According to BEEF-vdW, HfNb5Mn4Ru2 [Imm2, No. 44] (pair arrangement: intermediate) has a density of electronic states g(E) within roughly 0.4 eV on either side of the Fermi level of 0.609 states/eV per atom.
According to HSE06, the (11-20) surface of Sc4Ir3Ag [R-3m, No. 166] (11.4-Å-thick slab) has a density of electronic states g(E) within roughly 0.2 eV on either side of the Fermi level of 0.480 states/eV per atom.
At the MS1 level, C_B (3-fold site) in MgCrFe2B4 [Pmmm, No. 47] (1-in-16 replacement) (remark: doubtful: it includes the strain energy of another functional's geometry) shows a substitutional energy of 2.36 eV.
According to SevenNet-0 (machine-learned potential), a neutral B interstitial in YAlSi [P31m] (27-atom cell, from the pure elements) has an E_f of 0.42 eV.
At the PBEsol level, Ru5Pt2 [Immm] shows a calculated VBM–CBM gap of 0.00 eV.
At the SG4 level, the (10-10) surface of Sc3O [R-3c, No. 167] (6.4-Å-thick slab) shows a calculated VBM–CBM gap of 0.00 eV.
At the PBEsol level, CrAl [Pnma, No. 62] (remark: doubtful) shows a net spin moment of 0.00 μB/atom.
According to mBEEF, Bi_Sn in HfPd9Sn2 [P4/mmm, No. 123] (1-in-4 replacement) (remark: doubtful: it includes the strain energy of another functional's geometry) has a substitutional energy of 1.26 eV.
According to HSE06, the (010) surface of Mg2Rh3In [Cmmm, No. 65] (13.2-Å-thick slab) has a calculated VBM–CBM gap of 0.00 eV.
At the PBEsol level, V_F (q = 0) in RbFeGaF6 [P312, No. 149] (27-site supercell, all Δμ = 0 relative to the elemental phases) shows an E_f of 4.45 eV.
At the HSEsol level, MnAs2F12 [P-1, No. 2] (remark: doubtful) shows a directional harmonic mean hole mass ⟨1/mh*⟩⁻¹ of 6.193 m_0.
At the HSE12 level, the (11-20) surface of CdHg3Se2Te2 [R3m, No. 160] (11.2-Å-thick slab) shows a VBM depth below vacuum of 5.72 eV.
In experiments on Mg3Bi2 (amorphous), the optical gap is 0.42 eV (film, annealed at 200 K, 40.4 at.% Bi, optical absorption). According to HSE06, Mg3Bi2 [R-3c, No. 167] (remark: doubtful: the gap is so narrow that the bands may be crossed or inverted) has a calculated VBM–CBM gap of 0.11 eV.
According to LDA, the (010) surface of AuAsTe [Cm, No. 8] (6.0-Å-thick slab) (remark: doubtful: it includes the strain energy of another functional's geometry) has a surface energy γ of 0.57 J/m².
According to r2SCAN, the (110) surface of HfZr3Pd2 [P4mm] (7.0 Å film) has a surface energy γ of 1.89 J/m².
At the SevenNet-l3i5+D3(BJ) (machine-learned potential) level, Ti_Nb in Mg3Nb6O11 [P-3m1, No. 164] (1-in-12 replacement) shows a substitutional energy of -1.25 eV.